Calculated properties

We ran r2SCAN+U on MnF3 (Pm-3m) and found that its mean interband ε2 from 800 to 2500 nm is 3.7.
When Co2Pd (I4/mmm) is calculated with DFT-r2SCAN, the mean interband ε2 from 800 to 2500 nm is 44.
When ScHf2Al6 (#191) is calculated with DFT-r2SCAN, the mean interband ε2 from 800 to 2500 nm is 23.
We ran DFT-r2SCAN on Ba3Al2SnSi (#44) and found that its mean interband ε2 from 800 to 2500 nm is 9.6.
We ran DFT-r2SCAN on Zr2NbSn (#123) and found that its mean interband ε2 from 800 to 2500 nm is 36.
When MnRhPtGa (#47) is calculated with DFT-r2SCAN, the mean interband ε2 from 800 to 2500 nm is 37.
When Ti5VMn4 (#123) is calculated with DFT-r2SCAN, the mean interband ε2 from 800 to 2500 nm is 32.
We ran DFT-r2SCAN on BaMgPtGe2 (I-4m2) and found that its mean interband ε2 from 800 to 2500 nm is 18.